DFT results

compound & space group & system & method & Bader charge on Ir [e] & μ(Ir) [μB] & relaxation volume [Å^3] & minimum Ir-N distance [Å] & minimum Ir-Ta distance [Å] \\
\hline
Ta4N3 & I4/mmm & Ir on Ta's site, vacancy-ordered rock-salt structure, the lowest of the inequivalent sites & DFT-r2SCAN & -0.83 & 0 & 3.9 & 2.52 & 2.56 \\